Simulation summary

DFT-r2SCAN predicts that monoclinic K2Sb4O11 (space group No. 12) has a mean net atomic charge of K from Bader analysis of 0.91 e, a mean net atomic charge of Sb from Bader analysis of 3.08 e and a mean net atomic charge of O from Bader analysis of -1.28 e.

r2SCAN+rVV10 gives monoclinic CsRbNa2Br4 (space group No. 10) a VB1–VB2 splitting of 0.00 eV.